Calculated properties

We ran HISS on Cu on Si's site near the interface of pseudomorphic Si0.75Ge0.25 on Si(001) (in Si$_{0.75}$Ge$_{0.25}$, 2.0 Å from interface 1, bonded to 4 Si atoms) (remark: one site in one model) and found that its E$_{t}$ − E$_{v}$ (0/-1), Si$_{0.75}$Ge$_{0.25}$ is 0.35 eV and its E$_{t}$ − E$_{v}$ (-1/-2), Si$_{0.75}$Ge$_{0.25}$ is 0.86 eV.
We ran HSE06 hybrid DFT on a Si dangling bond (backed by two Si and one O) with As in place of the Si near the interface of SiO2 on Si0.75Ge0.25(001) strained to Si (d$_{int}$ = 0.8 Å (in Si$_{0.75}$Ge$_{0.25}$, from interface #2)) (remark: one site in one model; one charge is only metastable; this method missed its lab check) and found that its E$_{t}$ − E$_{v}$ (0/-1), Si$_{0.75}$Ge$_{0.25}$ is 1.99 eV, its E$_{t}$ − E$_{v}$ (0/-2), Si$_{0.75}$Ge$_{0.25}$ is 1.65 eV and its E$_{t}$ − E$_{v}$ (-1/-2), Si$_{0.75}$Ge$_{0.25}$ is 1.30 eV.
When Au replacing Si near the interface of HfO$_{2}$ over SiO$_{2}$ on Si$_{0.75}$Ge$_{0.25}$(001) strained to the Si lattice (depth 3.0 Å in Si$_{0.75}$Ge$_{0.25}$ from interface 1, upper Si$_{0.75}$Ge$_{0.25}$(001)/SiO$_{2}$ interface) is calculated with HISS (remark: one site in one model; one charge is only metastable), the E$_{t}$ − E$_{v}$ (+1/0), Si$_{0.75}$Ge$_{0.25}$ is -0.13 eV and the E$_{t}$ − E$_{v}$ (-1/-2), Si$_{0.75}$Ge$_{0.25}$ is 1.24 eV.